{"compound": "Cd2HgC3N6", "space_group": "C2/m", "method": "DFT (PBEsol)", "mean electron mass [electron masses]": 0.79}
{"compound": "In3AlAsSb3", "space_group": "Amm2", "system": "S substituting for As, 1 in 4", "method": "DFT (PBEsol)", "substitution energy [eV]": -0.13}